Computed values

We ran DFT-PBEsol on BiSbSe<sub>3</sub> (C2/m) and found that its volume is 27 Å³/atom.
When Mo<sub>8</sub>Cr (I4/mmm) is calculated with r²SCAN+rVV10, the volume is 15 Å³/atom.